Simulation summary

crystal & symmetry & case & theory & result \\
\hline
HfSnSe$_{2}$S$_{2}$ & - & two-dimensional (2D) nanosheet, uniaxially strained in-plane by -0.8%, normal to a shortest lattice vector & PET-OMat-S+D3(BJ) (machine-learned potential) & energy relative to the unstrained cell 0.440 meV/atom; uniaxial stress, positive in tension -0.444 N/m \\
GeSi$_{3}$O$_{8}$ & Cmmm & -1.5% strain applied along the [010] axis & rigid-ion Morse (force field) & energy relative to the unstrained cell 2.745 meV/atom; uniaxial stress, positive in tension -6.934 GPa \\
MoSSe & P$\bar{6}$m2 & applied [1$\bar{1}$00]–[0001] shear of +6.75% & rev-vdW-DF2 & energy relative to the unstrained cell 3.785 meV/atom; shear stress 0.604 GPa \\
GaAlSb$_{2}$ & P3m1 & (11$\bar{2}$0) biaxial strain, ε = -1% & PBEsol & energy relative to the unstrained cell 2.082 meV/atom; mean in-plane stress, positive in tension -1.111 GPa \\